{"compound": "ZrHfC2", "space_group": "P63/mmc", "method": "LAK", "remark": "doubtful: it includes the strain energy of another functional's geometry", "E_form [eV atom⁻¹]": -0.9}
{"compound": "CdSrSb2", "space_group": "P4/nmm", "method": "PET-OMAD-S (machine-learned potential)", "E_form [eV atom⁻¹]": -0.6}
{"compound": "Al2Cu2Co", "space_group": "Imm2", "method": "PBEsol", "E_form [eV atom⁻¹]": -0.2}
{"compound": "Sn2GaAlBa2H2", "space_group": "P3m1", "system": "2 + 2 superlattice", "method": "PET-MAD-S 1.6 (machine-learned potential)", "E_form [eV atom⁻¹]": -0.6}